Simulation summary

formula; system; theory; remark; result
β-Si3N4(0001) (6.0 NH2/nm², 6.0 NH/nm²); "C atom (in C10H14IrO4; bonded to H and 2 C; one of 2 alike) of the adsorbed product of the step N-H* + Ir(acac)3 → N-Ir(acac)2* + Hacac, adsorbed at an areal density of 0.67/nm²"; HSE06 ΔSCF on r2SCAN+rVV10 geometries; "its lab check passed, but had no case like this; the product may have lower forms; less sure, as electrons probably drifted into a level that the hole pulls down"; C 1s core ionization energy (relative to the vacuum level of the surface with no adsorbate, calibrated using one experimental peak) 288.61 eV
OH-terminated a-InGaZnO4 (rearranged) after substitution of Br for 0.9 OH per nm²; reaction OH(surface) + 1/2 Br2(g) → Br(surface) + 1/2 O2(g) + 1/2 H2(g), 1.16 nm² surface cell; r2SCAN+rVV10; "not checked against measurements; one patch of a glass that a learned potential made"; avg. reaction energy, zero to current coverage 0.88 eV